First-principles data

## reaction Ir(MeCp)(cod)* → Ir(cod)* + (MeCp)* on Ir(211) precovered with 5.5 H per nm², 1.82 nm² cell, cod: 1,5-cyclooctadiene
RPBE//rev-vdW-DF2 results
remark: an adsorbate's ring lies on the surface, and has nearly left its metal; the reactant is unbound in this method, so this means little
Ea from the adsorbed reactant: 0.05 eV

## oxidation of the Si-C bond of Si(OH)2F-CH3 (model cluster, low-k organosilicate) by aqueous PAA, pathway other than the lowest located, oxidation via two or more elementary steps, 3 additional waters treated explicitly, 1 molar etchant
ωB97M-V/SMD//B3LYP-D4 results
remark: this method missed its lab check; probably too high, as this functional overestimates saddles with a long O-O bond
Gibbs energy of activation at 25 °C taken as the largest increase from the reactants or any preceding minimum: 159.0 kJ mol⁻¹

## 2H-tungsten(IV) selenide, (H_i + Re_W) complex, 2H polytype, at the measured lattice, charge 0, C2v symmetry, local vibrational mode: the 2nd highest of 3
RPBE results
harmonic vibrational frequency: 1227 cm-1

## GeO2 glass, one HF molecule, at one cell's bottleneck, in a ring of 9 Ge and 9 O atoms, centred 2.08 Å from the nearest atom of the undisturbed glass, closest contact H to O 2.19 Å
r2SCAN+rVV10 results
remark: a learned potential made the glass
diffusion jump length λ: 2.2 angstrom
max net atomic shift over the hop (glass atoms only): 0.6 angstrom
migration energy Em for that individual jump from its shallower side, computed with coarser settings: 0.20 eV
single-jump Ea from the more stable side (coarser settings): 0.21 eV

## IrAl (Pm-3m, #221), point defect Os_Al
r2SCAN results
remark: not checked against measurements; the ideal crystal is unstable in this method
solution energy of Os relative to bulk Os and bulk Al: 5.05 eV

## Al8SbAs7 (F-43m, #216), point defect Rh_Al, ordered-alloy host, Wyckoff position 16e, coordinated by 3 As and 1 Sb (mean bond length 2.49 Å), growth limit most favourable to the defect, Δμ(Rh) = -1.79 eV, Δμ(Al) = -0.54 eV vs. the elemental phases
r2SCAN with HSE06 band edges results
remark: not checked against measurements
formation energy E_f of the defect with charge +2 for a Fermi level at the top of the valence band: 2.56 eV
formation energy E_f of the defect with charge +1 for a Fermi level at the top of the valence band: 2.72 eV
formation energy E_f of the defect with charge 0 for a Fermi level at the top of the valence band: 3.37 eV
formation energy E_f of the defect with charge -1 for a Fermi level at the top of the valence band: 4.61 eV
formation energy E_f of the defect with charge -2 for a Fermi level at the top of the valence band: 6.54 eV
formation energy E_f of the defect with charge -3 for a Fermi level at the top of the valence band: 8.74 eV

## gaseous SiClI, name: chloroiodosilylene
binary-encounter-Bethe (BEB) theory on Hartree-Fock orbitals with an ωB97M-V threshold results
remark: this method missed its lab check
maximum total electron-impact ionization cross section: 11.7 Å²

## LiF (100), ligand transfer F* + SiFCl3 → Cl* + SiF2Cl2, which hands Cl to a top Li atom (originally bonded to 5 F), A = 1.18 nm² per surface cell
transition-state theory on HSE06-D3(BJ)//r2SCAN+rVV10 results
remark: r2SCAN+rVV10 missed its lab check on barriers; a lower path may exist; the saddle may be that of another motion
common logarithm of the reaction frequency per free site in s⁻¹ at 150 °C, gas supplied at 1 Torr: -2.7
common logarithm of the reaction frequency per free site in s⁻¹ at 250 °C, gas supplied at 1 Torr: -2.1
common logarithm of the reaction frequency per free site in s⁻¹ at 350 °C, gas supplied at 1 Torr: -1.6
log10 of the first-order rate constant in s⁻¹ for reaction of the adsorbed reactant at 150 °C: 2.1
log10 of the first-order rate constant in s⁻¹ for reaction of the adsorbed reactant at 250 °C: 3.9
log10 of the first-order rate constant in s⁻¹ for reaction of the adsorbed reactant at 350 °C: 5.2

## Cu(dmap)2 + OH → Cu(CH3N(CH2)CH2CH(CH3)O)(dmap) + H2O in the gas phase, dmap: 1-dimethylamino-2-propoxide
ωB97X-D3(BJ) results
remark: spin-contaminated
ΔS‡(298 K, 1 bar) relative to separated reactants on the singlet surface: -160.9 J/(mol K)
zero-point energy correction to the activation enthalpy from separated reactants (singlet pathway): -2.8 kJ mol⁻¹

## InN (P63mc) with C on 2.78% of the In sites (8.9×10²⁰ cm⁻³), periodic array of neutral dopants, at the undoped r2SCAN lattice, site symmetry m, no spin-orbit coupling
TASK on r2SCAN geometries results
remark: the same calculation in HSE06 missed its lab check
computed Δ(EC − EV) of the pristine host with the same density n of jellium-compensated electrons: -0.047 eV
optical band gap widening (undoped host, same electron concentration, jellium background): 1.662 eV
electron effective mass from the plasma frequency (undoped host in jellium, same n): 0.391 m_0
Drude plasma frequency of the pristine host with the same electron concentration and a uniform compensating background: 1.77 eV

## Cu(111) with 9.1 nm⁻² of Cl added to the clean surface, one impact of a neutral 35 eV Ar atom, incident normally, aimed 0.1 Å from the middle of the widest space between the top atoms, path passing Cu 0.5 Å below the top at 0.09 Å and Cu 2.5 Å below the top at 1.39 Å, slab at 0 K
r2SCAN molecular dynamics results
remark: not checked against measurements; one trajectory, not a mean
E_kin(reflected Ar): 4.13 eV
final-to-initial energy ratio of scattered Ar: 11.8 %
θf (scattered Ar, from normal): 2 °
angle through which the reflected Ar projectile is deflected from its original direction: 178 °

## Au(111) surface carrying 20.6 adsorbed chlorine atoms per nm², with no termination before adsorption, reaction HCl(g) → Cl(surface) + 1/2 H2(g), A = 0.87 nm² per surface cell
r2SCAN+rVV10 results
remark: this method missed its lab check; a lower structure may exist; a rebuilt layer, which a real surface needn't reach
average reaction energy from zero to this coverage: 0.21 eV